According to rev-vdW-DF2, the reaction NbBr2* → NbBr* + Br* on Si-terminated NbSi2(10-12) has a niobium-bromine distance in the activated complex (bond being broken) of 3.42 Å, a magnitude of the TS imaginary frequency with the slab atoms held fixed of 22 1/cm, a q_ads(TS), net Bader charge of -0.03 e and a zero-point energy correction to the forward activation energy of -0.01 eV.